Computed values

According to r2SCAN on HSE06 geometries, a Mo interstitial defect in α-Al2O3 [R-3c] (charge +2, spin 1, about S6 symmetry, nucleus: O with 4 Al at 1.87 to 1.97 Å, 4.25 Å from the atom with the most spin, mean of 6 alike) (remark: in a test radical the isotropic part was over 25% off the all-electron value) has an isotropic ¹⁷O hyperfine constant A_iso of -0.57 MHz and a ¹⁷O anisotropic HFCC A_aniso (A∥ = A_iso + 2A_aniso) of -0.24 MHz. According to r2SCAN on HSE06 geometries, Ru replacing Zr in monoclinic ZrO2 (charge +2, spin 1, about C1 symmetry, nucleus: O with 1 Ru at 2.01 Å and 3 Zr at 2.21 to 2.34 Å, 2.01 Å from the atom with the most spin) (remark: the ground state is unsure; in a test radical the isotropic part was over 25% off the all-electron value) has an isotropic ¹⁷O hyperfine constant A_iso of -5.22 MHz and a ¹⁷O anisotropic HFCC A_aniso (A∥ = A_iso + 2A_aniso) of 4.30 MHz. At the PBEsol on HSE06 geometries level, the Zr–La complex (Zr_Hf–La_Hf) in HfO2 [Pca2_1] (charge 0, spin 1/2, about C1 symmetry, nucleus: O with 1 O at 2.08 Å and 4 Hf at 2.19 to 2.32 Å, 2.08 Å from the atom with the most spin) (remark: a lower, rearranged state exists; the electron may be partly the host's own) shows an isotropic ¹⁷O hyperfine constant A_iso of -46.6 MHz, a ¹⁷O anisotropic HFCC A_aniso (A∥ = A_iso + 2A_aniso) of -55.0 MHz, a ¹⁷O quadrupole coupling constant of -5.07 MHz and an integrated spin magnetization in the atom's Voronoi volume of 0.346 electrons.